Simulation summary

Crystal  Space group  Theory  Result
Rb₃LaPm₂O₆ (rubidium lanthanum promethium oxide)  C2/m, No. 12  r²SCAN  m*_DOS (electrons) 1.4 mₑ; N_C (300 K) 4e+19 per cm³; energy distance from the lowest conduction band to the next 0.68 eV; hole effective mass 4.2 mₑ; m_h* (DOS) 7.7 mₑ; VB effective density of states at 300 K 5.4e+20 per cm³
Ca₂TeI₂  P3̄m1, No. 164  r2SCAN+rVV10  m*_DOS (electrons) 1.4 mₑ; N_C (300 K) 4.2e+19 per cm³; energy distance from the lowest conduction band to the next 1.33 eV; hole effective mass 1.0 mₑ; m_h* (DOS) 2.2 mₑ; VB effective density of states at 300 K 8.2e+19 per cm³
WMoTe3Se  P3m1  r2SCAN+rVV10  m*_DOS (electrons) 1.2 mₑ; N_C (300 K) 3.3e+19 per cm³; energy distance from the lowest conduction band to the next 0.92 eV; hole effective mass 0.77 mₑ; m_h* (DOS) 1.2 mₑ; VB effective density of states at 300 K 3.4e+19 per cm³
K2CaVF6  Fm-3m  r2SCAN+U  m*_DOS (electrons) 0.55 mₑ; N_C (300 K) 1e+19 per cm³; CB1–CB2 separation within the CBM spin channel 1.65 eV; hole effective mass 48 mₑ; m_h* (DOS) 24 mₑ; VB effective density of states at 300 K 2.9e+21 per cm³
Rb₂(AsF₆)F₂  C2/m, No. 12  r²SCAN  m*_DOS (electrons) 28 mₑ; N_C (300 K) 3.8e+21 per cm³; CB1–CB2 separation within the CBM spin channel 2.88 eV; exchange splitting between the conduction band minima of the two spin channels 2.89 eV; m_h* (DOS) 24 mₑ; VB effective density of states at 300 K 2.9e+21 per cm³
La₂O₂(SeO₃)  Pc, No. 7  r²SCAN  m*_DOS (electrons) 6.8 mₑ; N_C (300 K) 4.4e+20 per cm³; energy distance from the lowest conduction band to the next 0.01 eV; hole effective mass 6.2 mₑ; m_h* (DOS) 9.6 mₑ; VB effective density of states at 300 K 7.4e+20 per cm³
lutetium tungstate (Lu₂W₃O₁₂)  C2/c, No. 15  r²SCAN  m*_DOS (electrons) 3.8 mₑ; N_C (300 K) 1.9e+20 per cm³; energy distance from the lowest conduction band to the next 0.00 eV; hole effective mass 5.2 mₑ; m_h* (DOS) 6.9 mₑ; VB effective density of states at 300 K 4.6e+20 per cm³
KPaVO5  C2/c  r²SCAN  m*_DOS (electrons) 2.5 mₑ; N_C (300 K) 1e+20 per cm³; CB1–CB2 separation within the CBM spin channel 0.14 eV; exchange splitting between the conduction band minima of the two spin channels 0.52 eV; hole effective mass 9.0 mₑ; m_h* (DOS) 6.8 mₑ
aluminum sulfide (Al₂S₃)  R3̄c, No. 167  r²SCAN  m*_DOS (electrons) 0.78 mₑ; N_C (300 K) 1.7e+19 per cm³; energy distance from the lowest conduction band to the next 0.47 eV; hole effective mass 0.92 mₑ; m_h* (DOS) 2.9 mₑ; VB effective density of states at 300 K 1.3e+20 per cm³
Tl₂BaSn₂S₄ (thallium barium tin sulfide)  C2/m, No. 12  r2SCAN+rVV10  m*_DOS (electrons) 1.6 mₑ; N_C (300 K) 5e+19 per cm³; energy distance from the lowest conduction band to the next 0.31 eV; hole effective mass 0.23 mₑ; m_h* (DOS) 0.43 mₑ; VB effective density of states at 300 K 7.1e+18 per cm³
zinc orthostannate (Zn₂SnO₄)  Cmmm, No. 65  r²SCAN  m*_DOS (electrons) 0.21 mₑ; N_C (300 K) 2.4e+18 per cm³; energy distance from the lowest conduction band to the next 4.58 eV; hole effective mass 2.6 mₑ; m_h* (DOS) 7.7 mₑ; VB effective density of states at 300 K 5.3e+20 per cm³
LiMgPO4  Pnma  r²SCAN  m*_DOS (electrons) 0.52 mₑ; N_C (300 K) 9.3e+18 per cm³; energy distance from the lowest conduction band to the next 1.34 eV; hole effective mass 3.3 mₑ; m_h* (DOS) 3.4 mₑ; VB effective density of states at 300 K 1.5e+20 per cm³
TlMgVBr₆ (thallium magnesium vanadium bromide)  C2, No. 5  r2SCAN+U+rVV10  m*_DOS (electrons) 1.8 mₑ; N_C (300 K) 6.2e+19 per cm³; CB1–CB2 separation within the CBM spin channel 1.17 eV; exchange splitting between the conduction band minima of the two spin channels 1.27 eV; hole effective mass 2.2 mₑ; m_h* (DOS) 2.5 mₑ
KAgBr6  P-1  r2SCAN+rVV10  m*_DOS (electrons) 2.8 mₑ; N_C (300 K) 1.2e+20 per cm³; energy distance from the lowest conduction band to the next 1.24 eV; hole effective mass 1.2 mₑ; m_h* (DOS) 2.8 mₑ; VB effective density of states at 300 K 1.2e+20 per cm³
C₆H₁₃ClN₂  Cmc2₁, No. 36  r2SCAN+rVV10  m*_DOS (electrons) 2.2 mₑ; N_C (300 K) 8.4e+19 per cm³; energy distance from the lowest conduction band to the next 0.18 eV; hole effective mass 19 mₑ; m_h* (DOS) 18 mₑ; VB effective density of states at 300 K 1.8e+21 per cm³
Ca₃Sb₂Te₂S₄  R3̄m, No. 166  r2SCAN+rVV10  m*_DOS (electrons) 0.37 mₑ; N_C (300 K) 5.7e+18 per cm³; energy distance from the lowest conduction band to the next 0.25 eV; hole effective mass 1.4 mₑ; m_h* (DOS) 1.3 mₑ; VB effective density of states at 300 K 3.5e+19 per cm³
C₄H₇N₃O₄S  P2₁/c, No. 14  r2SCAN+rVV10  m*_DOS (electrons) 7.2 mₑ; N_C (300 K) 4.8e+20 per cm³; energy distance from the lowest conduction band to the next 0.00 eV; hole effective mass 4.8 mₑ; m_h* (DOS) 8.7 mₑ; VB effective density of states at 300 K 6.4e+20 per cm³
Na₂CuF₅ (sodium copper fluoride)  Imm2, No. 44  r²SCAN  m*_DOS (electrons) 7.2 mₑ; N_C (300 K) 4.9e+20 per cm³; CB1–CB2 separation within the CBM spin channel 0.71 eV; hole effective mass 18 mₑ; m_h* (DOS) 13 mₑ; VB effective density of states at 300 K 1.2e+21 per cm³
Pr4O4S3  Amm2  r²SCAN  m*_DOS (electrons) 0.83 mₑ; N_C (300 K) 1.9e+19 per cm³; energy distance from the lowest conduction band to the next 0.84 eV; hole effective mass 1.3 mₑ; m_h* (DOS) 1.8 mₑ; VB effective density of states at 300 K 5.9e+19 per cm³
La₂ZnSnS₅ (lanthanum zinc tin sulfide)  Cmc2₁, No. 36  r²SCAN  m*_DOS (electrons) 1.3 mₑ; N_C (300 K) 3.6e+19 per cm³; energy distance from the lowest conduction band to the next 0.26 eV; hole effective mass 1.0 mₑ; m_h* (DOS) 1.5 mₑ; VB effective density of states at 300 K 4.8e+19 per cm³
Cr₄V₂O₉ (chromium vanadium oxide)  P3̄c1, No. 165  r2SCAN+U  m*_DOS (electrons) 11 mₑ; N_C (300 K) 9.5e+20 per cm³; CB1–CB2 separation within the CBM spin channel 0.00 eV; hole effective mass 24 mₑ; m_h* (DOS) 26 mₑ; VB effective density of states at 300 K 3.4e+21 per cm³
K₄(H₆TeO₆)(P₄O₁₂)·2H₂O  C2/c, No. 15  r²SCAN  m*_DOS (electrons) 1.3 mₑ; N_C (300 K) 3.6e+19 per cm³; energy distance from the lowest conduction band to the next 0.00 eV; hole effective mass 18 mₑ; m_h* (DOS) 13 mₑ; VB effective density of states at 300 K 1.2e+21 per cm³
Rb₂KCaBr₅ (rubidium potassium calcium bromide)  Immm, No. 71  r2SCAN+rVV10  m*_DOS (electrons) 0.43 mₑ; N_C (300 K) 7e+18 per cm³; energy distance from the lowest conduction band to the next 1.09 eV; hole effective mass 1.8 mₑ; m_h* (DOS) 7.0 mₑ; VB effective density of states at 300 K 4.6e+20 per cm³
Cs₃SmSb₂O₆  P3̄m1, No. 164  r²SCAN  m*_DOS (electrons) 4.6 mₑ; N_C (300 K) 2.5e+20 per cm³; energy distance from the lowest conduction band to the next 0.00 eV; hole effective mass 1.3 mₑ; m_h* (DOS) 1.2 mₑ; VB effective density of states at 300 K 3.4e+19 per cm³
cotunnite-type thorium disulfide  -  r²SCAN  m*_DOS (electrons) 0.83 mₑ; N_C (300 K) 1.9e+19 per cm³; energy distance from the lowest conduction band to the next 0.62 eV; hole effective mass 0.69 mₑ; m_h* (DOS) 0.73 mₑ; VB effective density of states at 300 K 1.6e+19 per cm³
CaGd2O4  Cmcm  r²SCAN  m*_DOS (electrons) 0.99 mₑ; N_C (300 K) 2.5e+19 per cm³; CB1–CB2 separation within the CBM spin channel 0.14 eV; hole effective mass 2.2 mₑ; m_h* (DOS) 6.7 mₑ; VB effective density of states at 300 K 4.4e+20 per cm³
C₁₀H₁₅N₅O₄  P2₁, No. 4  r2SCAN+rVV10  m*_DOS (electrons) 2.9 mₑ; N_C (300 K) 1.3e+20 per cm³; energy distance from the lowest conduction band to the next 0.20 eV; hole effective mass 5.7 mₑ; m_h* (DOS) 4.4 mₑ; VB effective density of states at 300 K 2.4e+20 per cm³
FeV₂(PO₄)₃  P1̄, No. 2  r2SCAN+U  m*_DOS (electrons) 9.2 mₑ; N_C (300 K) 7e+20 per cm³; CB1–CB2 separation within the CBM spin channel 0.00 eV; exchange splitting between the conduction band minima of the two spin channels 1.03 eV; hole effective mass 5.0 mₑ; m_h* (DOS) 4.1 mₑ
HgHfSe2  R3m  r2SCAN+rVV10  m*_DOS (electrons) 1.3 mₑ; N_C (300 K) 3.5e+19 per cm³; energy distance from the lowest conduction band to the next 2.07 eV; hole effective mass 1.0 mₑ; m_h* (DOS) 3.8 mₑ; VB effective density of states at 300 K 1.9e+20 per cm³
C₁₇H₁₅ClN₂O₅  P1̄, No. 2  r2SCAN+rVV10  m*_DOS (electrons) 19 mₑ; N_C (300 K) 2e+21 per cm³; energy distance from the lowest conduction band to the next 0.00 eV; hole effective mass 2.8 mₑ; m_h* (DOS) 3.6 mₑ; VB effective density of states at 300 K 1.7e+20 per cm³
YAuSnSeS₂  Cmcm, No. 63  r2SCAN+rVV10  m*_DOS (electrons) 1.7 mₑ; N_C (300 K) 5.5e+19 per cm³; energy distance from the lowest conduction band to the next 0.00 eV; hole effective mass 0.33 mₑ; m_h* (DOS) 0.43 mₑ; VB effective density of states at 300 K 7.1e+18 per cm³
RbEuZrF₇ (rubidium europium zirconium fluoride)  Cmcm, No. 63  r²SCAN  m*_DOS (electrons) 11 mₑ; N_C (300 K) 9.1e+20 per cm³; CB1–CB2 separation within the CBM spin channel 0.00 eV; exchange splitting between the conduction band minima of the two spin channels 0.10 eV; m_h* (DOS) 36 mₑ; VB effective density of states at 300 K 5.5e+21 per cm³